With HSE06 on r²SCAN geometries, we obtain for a Zn atom (neighbours O at 1.91, 1.97, 2.06, 2.10 and 2.47 Å; nearest metal Zn at 2.91 Å; 3.53 Å from the defect) at interstitial H (charge 0; as H on metal; nearest metals Zn at 1.9 Å, Zn at 1.9 Å, Zn at 2.8 Å, Ga at 2.9 Å and Ga at 3.4 Å) in gallium zinc oxide (amorphous, 1 Ga per 2 Zn) (remark: a learned potential made the glass; the structure isn't a minimum in HSE06; the isotropic part lacks core polarization; this form is never the stable one in HSE06) an isotropic part of the ⁶⁷Zn hyperfine interaction of -3.0 MHz, a ⁶⁷Zn hyperfine coupling A$_{xx}$ (smallest-magnitude principal value) of -1.9 MHz, a ⁶⁷Zn hyperfine tensor eigenvalue of second-largest magnitude of -3.3 MHz and a principal ⁶⁷Zn HFCC (largest in magnitude) of -3.7 MHz.
Calculations on a Zn atom (neighbours O at 1.89, 1.94, 2.07, 2.19 and 2.37 Å; nearest metal Ga at 2.92 Å; 3.93 Å from the defect) at interstitial H (charge 0; as H on metal; nearest metals Zn at 1.7 Å, Zn at 1.8 Å, Ga at 3.1 Å, Zn at 3.4 Å and Ga at 3.6 Å) in reduced-density amorphous InGaZnO$_{4}$ (ρ = 5.53 g cm⁻³) with r²SCAN (remark: a learned potential made the glass; the structure isn't a minimum in HSE06; the isotropic part lacks core polarization; this form is never the stable one in HSE06) yield an isotropic part of the ⁶⁷Zn hyperfine interaction of -14.3 MHz, a ⁶⁷Zn hyperfine coupling A$_{xx}$ (smallest-magnitude principal value) of -11.4 MHz, a ⁶⁷Zn hyperfine tensor eigenvalue of second-largest magnitude of -13.1 MHz and a principal ⁶⁷Zn HFCC (largest in magnitude) of -18.5 MHz.